crystal; symmetry; case; method; remark; formation enthalpy [eV]
TiClI2; Cmcm; neutral iodine monovacancy, 32-atom cell, from the pure elements; vdW-DF2; doubtful: it includes the strain energy of another functional's geometry; 1.8
TaW2SnS8; P3m1; neutral antisite tantalum on the tungsten sublattice (site 2 of 2), 36-atom cell, from the pure elements; HSE06; doubtful: it includes the strain energy of another functional's geometry; -1.1
HfTaNb6; Amm2; neutral antisite tantalum on the niobium sublattice (site 2 of 4), 32-atom cell, from the pure elements; PBEsol; -; 0.0
Cd5ZnSTe5; Pmm2; neutral cadmium monovacancy (site 2 of 5), 24-atom cell, from the pure elements; r²SCAN; -; 2.9
PtAuAg2; Pmm2; neutral silver monovacancy (next to 6 Ag, 4 Au and 2 Pt), 32-atom cell, from the pure elements; vdW-DF3-opt2; doubtful: it includes the strain energy of another functional's geometry; 1.1
Mg4AlNbO8; F-43m; neutral magnesium monovacancy, 56-atom cell, from the pure elements; PBEsol; -; 8.3
Zr2TiRuN4; P21/m; neutral Ti-on-Zr antisite (site 1 of 2), 32-atom cell, from the pure elements; HSE06; doubtful: it includes the strain energy of another functional's geometry; 0.2
Zr3Co2In3; P31m; neutral cobalt monovacancy, 24-atom cell, from the pure elements; r²SCAN; -; 0.9
LiMoS2; P-1; neutral S-on-Li antisite (site 2 of 2), 32-atom cell, from the pure elements; MACE-MPA-0 (machine-learned potential); -; 2.9
ScHfPd6; P6_3/mmc; neutral hafnium monovacancy, 32-atom cell, from the pure elements; PET-OMat-S (machine-learned potential); -; 4.9
In2GaBAs4; Pmm2; neutral O interstitial, 32-atom cell, from the pure elements; BEEF-vdW; doubtful: it includes the strain energy of another functional's geometry; -2.3
ordered W0.5Mo0.5Ge2; Cmmm; neutral molybdenum monovacancy, 36-atom cell, from the pure elements; HSE06; doubtful: it includes the strain energy of another functional's geometry; 2.4